an O vacancy near the interface of orthorhombic HfO2(100) on amorphous Al2O3, 5.1 Å into the amorphous Al2O3 from interface 2, at a site bonded to 3 Al by hybrid DFT (HSE06) (remark: one site in one model; a metastable level; this method missed its lab check) -> CTL (+1/0) relative to the o-HfO2 VBM 3.24 eV, (+1/0) defect level below EC of o-HfO2 2.79 eV, Et − Ev (+1/0), a-Al2O3 2.89 eV, E_CBM(a-Al2O3) − ε(+1/0) 2.55 eV